Computed values

According to QSGW with the vertex, half-Heusler TaRhSn has a QP energy gap at the vertex-corrected QSGW level of 1.30 eV and a lowest direct QP bandgap (QSGW incl. vertex correction) of 1.67 eV.
According to r2SCAN+U, F7 Mn1 Np1 in No. 74 has a ΔE<sub>f</sub> of -3.37 eV/atom.